Simulation summary

Ca$_3$MgAu$_3$ (space group Cmcm) was studied in DFT (r2SCAN), where its volume equals 25 Å³/atom.
Within DFT (r2SCAN), MgTaN$_2$ (space group P4/mmm) is found to have a reflectance (450 nm) of 12 %, a reflectance (550 nm) of 58 %, a reflectance (633 nm) of 81 % and a reflectance (650 nm) of 85 %.
Within DFT (r2SCAN), YFe4Ni8 (space group I4/mmm) is found to have a site moments (Y) of -0.17 μB and a site moments (Fe) of 2.87 μB.
chursinite (Hg$_3$AsO$_4$) was studied in hybrid DFT (HSE06), where its calculated least direct gap equals 2.15 eV, its calculated band gap with spin-orbit coupling equals 1.67 eV and its calculated least direct gap with spin-orbit coupling equals 2.16 eV.